| formula | case | theory | remark | Bader charge on the attacked Nb atom [e] | leaving O Bader charge [e] | Bader charge q of the N from the incoming molecule [e] | QTAIM charge of the transferred H atom [e] |
|---|---|---|---|---|---|---|---|
| amorphous Nb2O5 | reaction Nb-O + NH3 → Nb-NH2 + H-O of one molecule with one Nb-O bond, at one 1.86 Å bond picked for a low product, with the attacked Nb bonded to 5 O, and the leaving O to 2 Nb at an angle of 110° to the bond, with the molecule beside it, before it reacts | r²SCAN+rVV10 | a learned potential made the glass; other bonds change too | 2.81 | -1.07 | -1.31 | 0.48 |